First-principles data

KTl₂CuCl₅ (space group Ibam, orthorhombic) / r²SCAN+rVV10 / energy above the hull (EAH): 27 meV per atom / E_coh: 3.12 eV/atom / density: 4.76 g/cm³ / formation energy per atom including spin-orbit coupling: -1.266 eV/atom